DFT results

Task: estimate the CCSD(T)//PBE0-D3(BJ) result for the gas-phase reaction AlCl2Br → AlCl2 + Br (remark: not checked against measurements).
Answer: bond dissociation enthalpy at 298 K 413.9 kJ/mol

Task: estimate the ωB97M-V//PBE0-D3(BJ) result for the gas-phase reaction InF3 → InF2 + F (remark: not checked against measurements).
Answer: bond dissociation enthalpy at 298 K 425.8 kJ/mol, Gibbs energy of reaction at 298 K and 1 bar 384 kJ/mol, Gibbs energy of reaction at 500 K and 1 bar 355 kJ/mol and Gibbs energy of reaction at 700 K and 1 bar 326 kJ/mol

Q: What does ωB97M-V//PBE0-D3(BJ) give for the gas-phase reaction SnCl2(NH2)2 → SnCl2(NH2) + NH2 (remark: not checked against measurements)?
A: The bond dissociation enthalpy at 298 K is 300.8 kJ/mol, the Gibbs energy of reaction at 298 K and 1 bar is 253 kJ/mol, the Gibbs energy of reaction at 500 K and 1 bar is 220 kJ/mol and the Gibbs energy of reaction at 700 K and 1 bar is 188 kJ/mol.

Task: estimate the ωB97M-V//PBE0-D3(BJ) result for the gas-phase reaction ZrEtCl3 → ZrCl3 + Et (remark: not checked against measurements).
Answer: bond dissociation enthalpy at 298 K 272.7 kJ/mol, Gibbs energy of reaction at 298 K and 1 bar 222 kJ/mol, Gibbs energy of reaction at 500 K and 1 bar 186 kJ/mol and Gibbs energy of reaction at 700 K and 1 bar 151 kJ/mol

Task: estimate the r²SCAN-D4//PBE0-D3(BJ) result for the gas-phase reaction Ge(CF3)Cl3 → GeCl3 + CF3.
Answer: bond dissociation enthalpy at 298 K 256.3 kJ/mol

Q: What does CCSD(T)//PBE0-D3(BJ) give for the gas-phase reaction ReI4 → ReI3 + I (remark: a ground state's spin is unsure)?
A: The bond dissociation enthalpy at 298 K is 200.8 kJ/mol.

Task: estimate the PBE0-D3(BJ) result for the gas-phase reaction Zr(OMe)3(OiPr) → Zr(OMe)2(OiPr) + OMe (remark: not checked against measurements).
Answer: bond dissociation enthalpy at 298 K 447.8 kJ/mol and reaction entropy at 298 K and 1 bar 180 J/(mol K)

Task: estimate the ωB97M(2)//PBE0-D3(BJ) result for the gas-phase reaction MoCl2(OiPr)3 → MoCl(OiPr)3 + Cl.
Answer: bond dissociation enthalpy at 298 K 297.7 kJ/mol

Task: estimate the ωB97M-V//PBE0-D3(BJ) result for the gas-phase reaction AuMe(vtms) → AuMe + SiMe3(vinyl) (vtms: vinyltrimethylsilane) (remark: this method missed its lab check).
Answer: bond dissociation enthalpy at 298 K 128.5 kJ/mol, Gibbs energy of reaction at 298 K and 1 bar 83 kJ/mol, Gibbs energy of reaction at 500 K and 1 bar 50 kJ/mol and Gibbs energy of reaction at 700 K and 1 bar 18 kJ/mol

Task: estimate the ωB97M-V//PBE0-D3(BJ) result for the gas-phase reaction HfBr3 → HfBr2 + Br (remark: not checked against measurements; spin-contaminated).
Answer: bond dissociation enthalpy at 298 K 412.7 kJ/mol, Gibbs energy of reaction at 298 K and 1 bar 376 kJ/mol, Gibbs energy of reaction at 500 K and 1 bar 351 kJ/mol and Gibbs energy of reaction at 700 K and 1 bar 325 kJ/mol

Q: What does ωB97M-V//PBE0-D3(BJ) give for the gas-phase reaction GeH2(OH2) → GeH2 + H2O (remark: not checked against measurements)?
A: The bond dissociation enthalpy at 298 K is 50.5 kJ/mol, the Gibbs energy of reaction at 298 K and 1 bar is 17 kJ/mol, the Gibbs energy of reaction at 500 K and 1 bar is -7 kJ/mol and the Gibbs energy of reaction at 700 K and 1 bar is -29 kJ/mol.

Q: What does ωB97M-V//PBE0-D3(BJ) give for the gas-phase reaction AuCl → Au + Cl (remark: not checked against measurements)?
A: The bond dissociation enthalpy at 298 K is 290.7 kJ/mol, the Gibbs energy of reaction at 298 K and 1 bar is 263 kJ/mol, the Gibbs energy of reaction at 500 K and 1 bar is 243 kJ/mol and the Gibbs energy of reaction at 700 K and 1 bar is 224 kJ/mol.